HSE06 run on rock-salt GaTe (Fm-3m), Ge substituting for Ga, 1 in 27 finished: ΔE_sub = 0.53 eV
HSE06 run on InAl3P4 (P-4m2), Ga substituting for Al (site 1 of 2), 1 in 12 finished: calculated widest gap in the density of states around E_F = 2.220 eV, calculated ε(lowest unoccupied) − ε(highest occupied) = 2.220 eV
PBEsol run on ordered InSe₀.₅S₀.₅, two-dimensional crystal finished: ionisation energy = 6.17 eV
LDA run on Ti5Ni3 (Im-3m) finished: atomic volume = 13.2 Å^3/atom
HSE12s run on Si₂CGe (Pmc2₁, #26), neutral point defect v_Si (site 2 of 4), 32-atom host supercell finished: electronic density of states near the Fermi level (within about 0.4 eV) = 0.123 states/eV per atom
AM05 run on Ag₄CuIn (P3m1, #156), (112̄0) facet, film thickness 4.4 Å (remark: doubtful) finished: electronic density of states near the Fermi level (within about 0.2 eV) = 0.324 states/eV per atom
HSE06 run on TlSe-type KInS₂, neutral point defect Kᵢ, 32-atom host supercell finished: calculated widest gap in the density of states around E_F = 3.041 eV, calculated ε(lowest unoccupied) − ε(highest occupied) = 0.000 eV
r2SCAN run on Ir₂Pt (P3̄m1, #164), (0001) facet, film thickness 13.4 Å finished: calculated E_gap = 0.00 eV
r2SCAN+SOC run on Al₄CO₄ (Cmc2₁, #36), point defect Pb_Al (site 3 of 3), doped with 12.5% lead (remark: doubtful) finished: calculated widest gap in the density of states around E_F = 1.339 eV
SevenNet-0 (machine-learned potential) run on AuAg₃In₈ (Pm3̄m, #221), (111) facet, film thickness 11.4 Å finished: surface energy σ = 0.38 J m⁻²
optB88-vdW run on Hf₃Zr₃NiBi₂ (P31m, #157), neutral point defect v_Hf, 27-atom host supercell finished: electronic density of states near the Fermi level (within about 0.4 eV) = 0.846 states/eV per atom
vdW-DF2 run on ordered Al₀.₈In₀.₂As₀.₄Sb₀.₆ (Cm, #8) (remark: doubtful: it includes the strain energy of another functional's geometry) finished: ΔE_f = -0.35 eV atom⁻¹
r2SCAN run on Ba₃In₂Ge₂ (Immm, #71) finished: electronic density of states near the Fermi level (within about 0.4 eV) = 0.402 states/eV per atom
EAM (force field) run on Ti₂AgAl₃ (P3m1, #156) finished: atomic volume = 17.2 Å^3/atom
r2SCAN run on SrBiAsO₅ (P1̄, #2), point defect Cl_O (site 5 of 5), 1 of 30 replaced finished: cell parameter a = 5.934 Å, cell length b = 7.151 Å, lattice parameter c = 7.267 Å, mean nearest-neighbor distance d_NN of the dopant site = 2.663 Å, relative change in mean atomic volume = 4.911 %
PET-OMat-S+D3(BJ) (machine-learned potential) run on Cu₃PS₂Se₂ (Pmn2₁, #31), point defect Br_Se (site 1 of 2), 1 of 8 replaced finished: ΔE_sub = 0.03 eV